Relaxed structures from a DFT study of a vacancy of Cd next to interstitial H in CdTe (F-43m)

They can include metastable forms, forms that only their symmetry keeps from distorting, and reference structures, such as a clean host or a free molecule. Many lattices were held, and may come from another functional. Learned potentials proposed many of the starting structures, and made any amorphous part.

A supercell with the defect (31 Cd, 1 H and 32 Te atoms, charge -1), relaxed in r2SCAN:
64
Lattice="0 0 13.1147 0 13.1149 0 -13.1149 0 0" pbc="T T T"
Cd -9.936 9.746 0.077
H -0.877 5.729 0.827
Te -11.636 8.053 1.504
Te -11.435 1.648 1.592
Te -4.927 1.629 1.634
Te -8.229 4.929 1.628
Te -4.918 8.24 1.593
Te -8.221 11.453 1.627
Te -1.631 11.451 1.634
Te -1.816 4.757 1.801
Cd -6.579 3.314 3.243
Cd -9.884 6.699 3.182
Cd -12.993 9.802 3.186
Cd -9.834 0.009 3.264
Cd -12.989 3.223 3.335
Cd -6.558 9.855 3.268
Cd -3.255 13.106 3.251
Cd -3.362 6.699 3.351
Te -8.183 1.649 4.908
Te -1.625 1.634 4.924
Te -4.926 4.924 4.928
Te -11.435 4.966 4.91
Te -8.186 8.204 4.917
Te -1.595 8.238 4.915
Te -11.464 11.481 4.918
Te -4.902 11.484 4.917
Cd -9.834 3.294 6.549
Cd -6.561 0.004 6.554
Cd -3.255 3.307 6.566
Cd -6.577 6.567 6.583
Cd -0.006 6.559 6.575
Cd -9.849 9.827 6.566
Cd -3.268 9.845 6.565
Cd -0.001 13.094 6.579
Te -11.464 1.64 8.192
Te -4.902 1.641 8.188
Te -8.221 4.931 8.219
Te -1.632 4.923 8.222
Te -11.474 8.192 8.22
Te -4.901 8.193 8.208
Te -1.612 11.439 8.234
Te -8.19 11.472 8.2
Cd -6.558 3.29 9.818
Cd -6.565 9.824 9.849
Cd -9.849 13.106 9.846
Cd -3.268 13.108 9.827
Cd -12.993 3.371 9.87
Cd -9.936 6.481 9.926
Cd -3.169 6.688 9.898
Cd -0.073 9.729 9.944
Te -1.595 1.643 11.435
Te -4.918 4.964 11.433
Te -8.186 1.64 11.469
Te -8.225 8.196 11.476
Te -11.474 11.452 11.48
Te -4.901 11.465 11.479
Te -11.636 5.053 11.62
Te -1.464 8.011 11.661
Cd -3.362 3.206 12.975
Cd -9.884 3.375 12.973
Cd -3.169 9.775 12.984
Cd -6.587 6.562 13.111
Cd -6.578 13.09 13.106
Cd -0.007 13.098 13.113

A supercell with the defect (31 Cd, 1 H and 32 Te atoms, charge -1), relaxed in HSE06:
64
Lattice="0 0 13.1147 0 13.1149 0 -13.1149 0 0" pbc="T T T"
Cd -9.93 9.752 0.072
H -0.874 5.729 0.827
Te -11.626 8.062 1.507
Te -11.437 1.646 1.596
Te -4.927 1.629 1.636
Te -8.229 4.929 1.629
Te -4.918 8.237 1.597
Te -8.218 11.456 1.626
Te -1.631 11.451 1.633
Te -1.811 4.757 1.8
Cd -6.581 3.312 3.245
Cd -9.888 6.694 3.183
Cd -12.996 9.798 3.186
Cd -9.833 0.005 3.265
Cd -12.991 3.218 3.34
Cd -6.56 9.852 3.268
Cd -3.256 13.102 3.252
Cd -3.361 6.692 3.352
Te -8.185 1.649 4.909
Te -1.63 1.633 4.925
Te -4.927 4.922 4.928
Te -11.437 4.962 4.911
Te -8.189 8.203 4.917
Te -1.599 8.236 4.915
Te -11.467 11.48 4.916
Te -4.904 11.483 4.916
Cd -6.56 0.004 6.554
Cd -9.833 3.293 6.553
Cd -3.256 3.306 6.571
Cd -6.575 6.568 6.58
Cd -0.006 6.559 6.574
Cd -9.848 9.828 6.565
Cd -3.268 9.845 6.565
Cd -13.113 13.096 6.577
Te -11.467 1.641 8.193
Te -4.904 1.641 8.19
Te -8.217 4.931 8.216
Te -1.631 4.924 8.222
Te -11.475 8.194 8.217
Te -4.902 8.193 8.207
Te -1.614 11.444 8.229
Te -8.19 11.474 8.199
Cd -6.56 3.29 9.821
Cd -6.564 9.825 9.847
Cd -9.848 13.107 9.844
Cd -3.268 13.107 9.828
Cd -12.996 3.372 9.875
Cd -9.93 6.486 9.92
Cd -3.17 6.685 9.9
Cd -0.071 9.735 9.937
Te -1.599 1.643 11.437
Te -4.917 4.961 11.436
Te -8.188 1.641 11.47
Te -8.222 8.197 11.476
Te -11.474 11.455 11.479
Te -4.902 11.465 11.479
Te -11.626 5.051 11.61
Te -1.469 8.022 11.65
Cd -3.361 3.206 12.981
Cd -9.888 3.374 12.978
Cd -3.17 9.772 12.987
Cd -6.585 6.561 13.112
Cd -6.575 13.092 13.105
Cd -0.006 13.099 13.113

A supercell with the defect (31 Cd, 1 H and 32 Te atoms, charge -1), relaxed in PBEsol:
64
Lattice="0 0 13.1147 0 13.1149 0 -13.1149 0 0" pbc="T T T"
Cd -9.923 9.762 0.073
H -0.895 5.734 0.823
Te -11.62 8.077 1.51
Te -11.438 1.648 1.595
Te -4.932 1.625 1.638
Te -8.232 4.932 1.625
Te -4.918 8.236 1.597
Te -8.213 11.46 1.628
Te -1.631 11.45 1.634
Te -1.833 4.742 1.816
Cd -6.583 3.315 3.243
Cd -9.884 6.696 3.188
Cd -12.999 9.808 3.195
Cd -9.834 0.01 3.263
Cd -12.998 3.218 3.34
Cd -6.558 9.854 3.268
Cd -3.257 13.103 3.253
Cd -3.369 6.688 3.357
Te -8.184 1.649 4.909
Te -1.629 1.63 4.928
Te -4.932 4.92 4.933
Te -11.438 4.963 4.909
Te -8.187 8.205 4.918
Te -1.599 8.235 4.915
Te -11.462 11.482 4.919
Te -4.902 11.481 4.919
Cd -9.834 3.294 6.548
Cd -6.56 0.004 6.553
Cd -3.257 3.305 6.569
Cd -6.574 6.573 6.581
Cd -0.007 6.559 6.573
Cd -9.847 9.83 6.566
Cd -3.267 9.844 6.567
Cd -13.111 13.096 6.577
Te -11.462 1.639 8.191
Te -4.902 1.639 8.191
Te -8.213 4.93 8.212
Te -1.63 4.923 8.222
Te -11.473 8.192 8.217
Te -4.898 8.192 8.211
Te -1.611 11.443 8.23
Te -8.189 11.472 8.201
Cd -6.558 3.289 9.819
Cd -6.563 9.825 9.848
Cd -9.847 13.107 9.843
Cd -3.267 13.106 9.829
Cd -12.999 3.362 9.865
Cd -9.923 6.485 9.91
Cd -3.171 6.681 9.9
Cd -0.068 9.738 9.934
Te -1.599 1.643 11.438
Te -4.918 4.961 11.437
Te -8.187 1.64 11.468
Te -8.225 8.197 11.475
Te -11.473 11.455 11.48
Te -4.899 11.461 11.481
Te -11.62 5.048 11.596
Te -1.462 8.021 11.651
Cd -3.369 3.2 12.984
Cd -9.884 3.37 12.977
Cd -3.172 9.773 12.992
Cd -6.587 6.563 13.11
Cd -6.574 13.092 13.099
Cd -0.007 13.099 13.113

A supercell with the defect (31 Cd, 1 H and 32 Te atoms, charge -1), relaxed in RPBE:
64
Lattice="0 0 13.1147 0 13.1149 0 -13.1149 0 0" pbc="T T T"
Cd -6.594 6.557 0
Cd -0.016 13.096 0.005
Cd -9.959 9.725 0.081
H -0.876 5.755 0.802
Te -11.696 7.999 1.446
Te -4.926 1.631 1.627
Te -11.428 1.653 1.576
Te -8.244 4.93 1.628
Te -4.915 8.247 1.577
Te -8.237 11.438 1.623
Te -1.636 11.443 1.638
Te -1.811 4.768 1.79
Cd -6.574 3.322 3.236
Cd -9.9 6.725 3.16
Cd -12.973 9.791 3.165
Cd -9.835 0.015 3.261
Cd -3.253 -0.001 3.251
Cd -12.974 3.235 3.322
Cd -3.358 6.71 3.344
Cd -6.551 9.857 3.265
Te -1.614 1.64 4.918
Te -8.18 1.653 4.904
Te -4.926 4.931 4.926
Te -11.428 4.981 4.905
Te -8.187 8.2 4.91
Te -1.584 8.246 4.909
Te -11.467 11.478 4.912
Te -4.899 11.487 4.918
Cd -9.835 3.296 6.543
Cd -6.566 0.002 6.555
Cd -3.254 3.307 6.559
Cd -6.583 6.562 6.593
Cd -0.016 6.553 6.576
Cd -9.848 9.825 6.563
Cd -3.265 9.843 6.564
Cd -0.009 13.087 6.586
Te -11.467 1.646 8.195
Te -4.899 1.639 8.185
Te -8.237 4.935 8.234
Te -1.636 4.92 8.23
Te -11.475 8.19 8.22
Te -4.887 8.184 8.218
Te -8.191 11.469 8.204
Te -1.605 11.421 8.252
Cd -6.551 3.293 9.816
Cd -9.848 13.109 9.847
Cd -3.265 13.109 9.83
Cd -12.973 3.393 9.882
Cd -9.959 6.477 9.947
Cd -3.136 6.707 9.922
Cd -6.557 9.822 9.85
Cd -0.072 9.704 9.968
Te -1.584 1.648 11.426
Te -4.915 4.98 11.425
Te -8.187 1.648 11.472
Te -8.23 8.198 11.475
Te -11.475 11.452 11.483
Te -4.888 11.455 11.489
Te -11.696 5.112 11.673
Te -1.389 7.946 11.727
Cd -9.901 3.398 12.948
Cd -3.358 3.213 12.962
Cd -3.136 9.751 12.966
Cd -6.583 13.08 13.11
